Simulation summary

Q: What does DFT (r2SCAN) give for Be on In's site next to Si on In's site in zinc-blende InP (F-43m) (charge 0, Cs symmetry, local vibrational mode: the 9th highest of 12 found about its light atoms, in a phonon gap) (remark: its lab check passed, but had no case like this; further local modes may be missing; the cell may be too small)?
A: The ω$_{harm}$ is 242 cm⁻¹.

Q: What does rev-vdW-DF2 give for the band of the rock of CH3 bonded to Si (the highest in wavenumber of 3 such; 2 modes per cell) at the reacting site after the step O-H* + SiMe3(OMe) → O-SiMe2(OMe)* + CH4 on amorphous SiO2 with 4.1 OH per nm² (1.5 nm² cell) (remark: such values missed their lab check in r2SCAN+rVV10; one small patch, and a learned potential made the glass; the product may have lower forms)?
A: The harmonic vibrational frequency (intensity-weighted average) is 835 cm⁻¹.

Q: What does DFT-PBEsol give for the band of the in-plane vibration of H bonded to three Ru (mixed with the up-and-down vibration of H bonded to three Ru; the higher in wavenumber of 2 such; 3 modes per cell) at the reacting site after the step SiH3* → SiH2* + H* (earlier: SiH4 dissociates at its bond to H) on uncovered (0001) face of ruthenium (cell area 1.0 nm²) (remark: such values missed their lab check in r2SCAN+rVV10; other bonds also changed, which the equation doesn't show; the product may have lower forms)?
A: The harmonic vibrational frequency (intensity-weighted average) is 776 cm⁻¹.

Task: estimate the r2SCAN+rVV10 result for the band of the C-H stretch of CH bonded to two C and Ir (the higher in wavenumber of 2 such; 4 modes per cell) at the reacting site before the step C5H5* + H* → CpH (earlier: CpH dissociates at a bond to H) on bare Ir(111) (1.0 nm² cell) (remark: such values missed their lab check in r2SCAN+rVV10).
Answer: harmonic vibrational frequency (intensity-weighted average) 3185 cm⁻¹, fundamental frequency in the Morse oscillator model 3055 cm⁻¹ and harmonic wavenumber after deuteration (H → D) 2356 cm⁻¹

Task: estimate the r2SCAN+rVV10 result for a gain peak (mostly the C-H stretch of CH bonded to two C and Hf) in the infrared difference spectrum (after less before, reacting groups only, field normal to the surface, 20 cm-1 line width) of the step HfCp(NMe2)3 → Hf(C5H5)(NMe2)2* + NMe2* on bare Si(100), with buckled dimers (p(2×2)) (1.2 nm² cell) (remark: the product may have lower forms).
Answer: harmonic vibrational wavenumber ν̃ 3148 cm⁻¹

Task: estimate the HSE06 at r2SCAN's lattice result for Si on Hf's site next to a vacancy of O in HfO2 (Pca21) (charge +2, at a 3-fold site of O, C1 symmetry, local vibrational mode: the 2nd highest of 2, mainly a stretch of O-Si) (remark: its lab check passed, but had no case like this; the structure may be metastable in r2SCAN; may lie within the host's longitudinal optical band).
Answer: ω$_{harm}$ 856 cm⁻¹

Task: estimate the DFT-PBEsol result for the band of the bend of OH bonded to two Al (one mode per cell) at the reacting site before the step O-MoCl4* + H2O → O-MoCl3(OH)* + HCl (earlier: MoCl5 binds at O-H and loses Cl as HCl) on OH-terminated α-Al$_{2}$O$_{3}$(0001) with 15.3 bridging OH nm⁻² (cell area 1.4 nm²) (remark: such values missed their lab check in r2SCAN+rVV10).
Answer: harmonic vibrational wavenumber ν̃ 853 cm⁻¹

Task: estimate the DFT-PBEsol result for the band of the antisymmetric N-H stretch of weakly hydrogen-bonded NH2 bonded to Hf and Si (the higher in wavenumber of 2 such; one mode per cell) at the reacting site after the step N-H* + N-Hf(NH2)3* → (N)2Hf(NH2)2* + NH3 (earlier: HfCl4 binds at N-H and loses Cl as HCl, then NH3 replaces the grafted group's Cl with NH2, releasing HCl (three times)) on β-Si$_{3}$N$_{4}$(0001) (NH$_{2}$: 6.0 nm⁻², NH: 6.0 nm⁻²) (cell area 1.5 nm²) (remark: such values missed their lab check in r2SCAN+rVV10; the product may have lower forms).
Answer: harmonic vibrational wavenumber ν̃ 3470 cm⁻¹

Task: estimate the DFT-PBEsol result for the band of the O-H stretch of OH bonded to Ga and Mo (one mode per cell) at the reacting site after the step O-H* + MoO2Cl2 → O-MoO2Cl* + HCl on amorphous InGaZnO$_{4}$ surface carrying 6.9 × 10¹⁴ OH/cm² (cell area 1.2 nm²) (remark: such values missed their lab check in r2SCAN+rVV10; one small patch, and a learned potential made the glass; the product may have lower forms).
Answer: harmonic vibrational wavenumber ν̃ 3670 cm⁻¹

Q: What does DFT (r2SCAN) give for a defect pair of gallium-site manganese and nitrogen-site phosphorus in gallium nitride (charge 0, C3v symmetry, local vibrational mode: the highest of 2, mainly a stretch of Mn-P, in a phonon gap) (remark: its lab check passed, but had no case like this)?
A: The ω$_{harm}$ is 462 cm⁻¹.